Calculated properties

We ran r2SCAN+D3(BJ) on ordered HfS₁.₅Se₀.₅ in Cm and found that its average electron effective mass is 0.83 m0.